When AgAlSe2 in P3m1 (+1.5% uniaxial strain along [1-100], other dimensions held) is calculated with r²SCAN, the strain energy Es is 1.482 meV/atom and the σ (uniaxial, tension positive) is 1.513 GPa.
When Au2ZnSiO4 in I-4 (lattice fixed to that of Ag2ZnSiO4) is calculated with AM05, the calculated bandgap is 0.00 eV.
When TiPtSSe3 in Pm is calculated with optB88-vdW (remark: doubtful: the gap is so narrow that the bands may be crossed or inverted), the calculated smallest valence-to-conduction band gap at the same k-point is 0.434 eV.
We ran r²SCAN on Zr2TiNb6 in Fmmm and found that its longest Ti bond length in the first coordination shell is 3.318 Å.
We ran HSE06 on HfIrCu in Cmcm and found that its calculated bandgap is 0.00 eV.
We ran LDA on AlTe in R3m and found that its calculated bandgap is 0.59 eV.
When Mg2PbS3 in P-3m1 is calculated with PBEsol, the ΘD (elastic) is 352.8 K.
We ran LDA on WN2 in Fd-3m (+1.2% isotropic strain within the (001) plane) and found that its strain energy Es is 2.165 meV/atom and its average in-plane stress (tensile positive) is 1.273 GPa.
We ran PBEsol on Ga5P2As3 in I-4m2 and found that its average volume per atom is 21.6 Å^3/atom.
We ran PBEsol on Si4GeSn3 in R3 (remark: without LO-TO splitting) and found that its highest-frequency Γ mode without LO–TO splitting is 351 1/cm.
We ran sX-LDA on BaLaZn2Si2 in P-3m1 and found that its DOS within ~0.2 eV of EF is 0.559 states/eV per atom.
We ran r²SCAN on MgHg2Be2S5 in Imm2 and found that its average volume per atom is 20.2 Å^3/atom.
We ran HSE06 on B7N5P2 in I-4m2 (pressurized to 20 GPa) and found that its calculated smallest valence-to-conduction band gap at the same k-point is 1.909 eV.
When Ba2MgF6 in I4/mmm is calculated with PBEsol+D3, the calculated smallest valence-to-conduction band gap at the same k-point is 6.856 eV.
When Y5InN6 in P2/m is calculated with PBEsol, the vt (polycrystal) is 4.168 km/s and the ΘD (elastic) is 569.9 K.
We ran r²SCAN on Sn4SiGe3 in Cm and found that its highest Γ-point phonon frequency of the simulation cell is 356.7 1/cm and its energy of mixing ΔE_mix (reference states: SnGe and SnSi, both in space group P-6m2) is 2.544 meV/atom.
We ran HSE06 on Pt2CoAl3 in P4/mmm (under uniaxial strain of -1.5% in the [110] direction) and found that its calculated bandgap is 0.00 eV.
We ran HSE06 on Rh3As2 in P-3m1 and found that its average volume per atom is 15.3 Å^3/atom.
When In2Al2As3Sb in Amm2 is calculated with LDA, the formation energy from the elements is -0.27 eV per atom.
When CaCN2 in C2/m is calculated with PBEsol, the elastic constant C11 is 103.0 GPa, the elastic constant C12 is 38.42 GPa, the elastic constant C13 is 56.79 GPa, the elastic constant C33 is 212.6 GPa and the elastic constant C44 is 6.70 GPa.
We ran PBEsol on Au2InSn3 in P-4m2 and found that its resistivity ρ at 300 K is 18.7 μΩ-cm.
When Sc2AsSe in Pmmn is calculated with LDA, the average volume per atom is 19.1 Å^3/atom.
We ran OFR2 on HfTaMo2 in P4/mmm and found that its average volume per atom is 17.1 Å^3/atom.
When Mg4SnSe2Te3 in R3m (-2% biaxial strain in the (0001) plane) is calculated with HSE06, the calculated bandgap is 0.35 eV.